DFT results

Calculations on Hg2RbBr5 (space group P21/m) with r2SCAN+rVV10 yield a density of 5.65 g/cm³, an energy above competing phases of 11 meV/atom and a cohesive energy of 2.13 eV/atom.
With time-dependent r2SCAN, we obtain for MgCo2Mn2O8 (space group Imm2) a main peak of electron energy loss by TDDFT of 26.6 eV.